Calculated properties

* amorphous SiO2 with 4.1 Si-CH3 per nm², C atom (in a molecule with no bond to the surface; bonded to N and 2 C; C-N 1.36 Å, C-C 1.39 to 1.41 Å) of intact adsorbed benzotriazole, coverage 0.69 per nm²: HSE06 ΔSCF on r2SCAN+rVV10 geometries (remark: its lab check passed, but had no case like this; one small patch, and a learned potential made the glass) core-level C 1s binding energy (from the vacuum level of the adsorbate-free surface, calibrated to one measured line) 290.54 eV